Crystal & Space group & System & Method & Remark & Result \\
\hline
palladium (Pd) & Fm3̄m & iodine hopping between interstitial positions, I adjacent to 8 Pd at the highest saddle of the three-dimensional diffusion path, with host Pd shifted out of lattice positions & r2SCAN & run without spin, though r2SCAN would give the crystal moments & shortest I-Pd distance 2.33 Å; distance of I from the nearest ideal Pd site (a vacated one) 0.88 Å \\
MgZn₇Se₈ & F4̄3m & Ag_Zn defect, atomically ordered alloy, substitution at the 4b Wyckoff site, 4 neighbouring Se atoms, average site–Se distance 2.47 Å & HSE06 & - & emission width at 300 K (electron capture at charge 0) 0.22 eV \\
reaction Al(C2H5)* → Al* + C2H5* on Al-terminated Al3Ti(110) precovered with 10.7 C per nm² & - & slab area 1.4 × 10⁻¹⁴ cm² per cell & RPBE//rev-vdW-DF2 & the surface itself rearranges; the layer rearranges into a lower form than its reference; the layer has a lower arrangement that the search missed; may include a further rebuilding of the surface & reverse activation barrier from the separately adsorbed products 0.80 eV \\
amorphous In-Ga oxide (In:Ga = 1:2) & - & O atom (neighbours Ga at 1.85 Å (which has 4 O), Ga at 1.89 Å (4 O), Ga at 2.05 Å (5 O); 2.8 Å from the defect) at an O vacancy (charge +2; the missing O was bonded to 1 In and 2 Ga; nearest metals In at 2.1 Å, Ga at 2.2 Å, Ga at 2.4 Å, Ga at 3.0 Å and Ga at 3.7 Å) & LAK ΔSCF on r2SCAN geometries & not checked against measurements; a learned potential made the glass; includes a lasting rearrangement of the glass; without the cell's charged background, about 0.2 eV higher per unit of positive charge & core-level O 1s binding-energy shift (relative to its element's mean in the defect-free film) 0.32 eV \\